At the ωB97X-D3(BJ) level, the gas-phase silylation NbCl5 + Si2Cl6 → Nb(SiCl3)Cl4 + SiCl4 shows a Nb-Cl distance (reacting bond in the first reactant) of 2.30 Å, a Nb-Cl Mayer bond order (reacting bond in the first reactant) of 1.13, a Hirshfeld charge on the Nb in the first reactant of 0.74 e, a Si-Si distance (reacting bond in the second reactant) of 2.31 Å, a Si-Si Mayer bond order (reacting bond in the second reactant) of 0.90 and a Hirshfeld charge on the Si at the reaction site in the second reactant of 0.24 e. At the ωB97X-D3(BJ) level, the encounter complex for gas-phase conversion of NbH₂Cl₃ and AlH₃ into NbH₃Cl₂ and AlH₂Cl by ligand exchange (singlet) shows a Nb-Cl distance (bond that the reaction breaks) of 2.29 Å, a Nb-Cl Mayer bond order (bond that the reaction breaks) of 1.15, a Al-H distance (bond that the reaction breaks) of 1.72 Å, a Al-H Mayer bond order (bond that the reaction breaks) of 0.41, a Nb-H distance (bond that the reaction forms) of 1.85 Å and a Nb-H Mayer bond order (bond that the reaction forms) of 0.53.